carborundum (No. 216), substitutional Ge on the Si site at the C-core 90° Shockley partial, Burgers vector 1/6⟨112⟩, line along ⟨110⟩, glide plane (111), core structure: glide set, with the double-period reconstruction, one defect per 12.3 Å of line | HSE06 on r2SCAN geometries (remark: the same calculation in r2SCAN missed its lab check in Si) | defect–dislocation interaction energy, attraction counted as positive, Fermi energy 0.55 eV above the valence band edge 0.29 eV | defect–dislocation interaction energy, attraction counted as positive, Fermi energy 2.23 eV above the valence band edge 0.29 eV